DFT results

## protolytic elimination of HF from WH(O)F3 + H2 to form WH2(O)F2 in the gas phase
ωB97X-D3(BJ) results
W-H distance (new bond in the first product): 1.69 Å
W-H Mayer bond order (new bond in the first product): 0.95
Hirshfeld charge on the W in the first product: 0.80 e
H-F distance (new bond in the second product): 0.93 Å
H-F Mayer bond order (new bond in the second product): 0.97

## ligand redistribution WHF5(g) + BH3(g) → WH2F4(g) + BH2F(g)
ωB97X-D3(BJ) results
W-H distance (new bond in the first product): 1.67 Å
W-H Mayer bond order (new bond in the first product): 0.94
Hirshfeld charge on the W in the first product: 0.83 e
B-F distance (new bond in the second product): 1.32 Å
B-F Mayer bond order (new bond in the second product): 1.21
Hirshfeld charge on the B in the second product: 0.26 e